Calculated properties

An O atom (neighbours Zn at 1.87 Å (which has 4 O), In at 2.04 Å (5 O), In at 2.10 Å (4 O); 2.84 Å from the defect) at interstitial H (charge -1; as H on metal; nearest metals In at 1.7 Å, Ga at 2.8 Å, Ga at 3.5 Å and Zn at 3.7 Å) in amorphous InGaZnO4 with a low mass density of 4.75 g cm⁻³ was studied in r2SCAN (remark: such values missed their lab check; a learned potential made the glass; usually not the lowest form at this charge), where its ¹⁷O quadrupolar coupling constant C_Q equals 4.45 MHz and its EFG tensor asymmetry equals 0.24.